Simulation summary

Calculations on Y4B3 (Pmm2) with DFT (r2SCAN) yield a crystallographic density Dx of 4.58 g cm⁻³, an energy above the convex hull of competing phases of 30 meV/atom, a cohesive energy per atom of 5.38 eV atom⁻¹ and a total DOS at the Fermi energy of 0.49 per eV per atom. With r2SCAN+U, we obtain for Cu3VO5 (P-1, no. 2) a crystallographic density Dx of 5.64 g cm⁻³ and an energy above the convex hull of competing phases of 17 meV/atom. With DFT (r2SCAN), we obtain for Ca3MgSn2 (Pmn21, no. 31) (no spin) a crystallographic density Dx of 3.57 g cm⁻³ and a cohesive energy per atom of 3.10 eV atom⁻¹. With DFT (r2SCAN), we obtain for Tc4As3 (Pnma, no. 62) a crystallographic density Dx of 10.00 g cm⁻³, an energy above the convex hull of competing phases of 213 meV/atom, a cohesive energy per atom of 4.82 eV atom⁻¹ and a total DOS at the Fermi energy of 0.66 per eV per atom.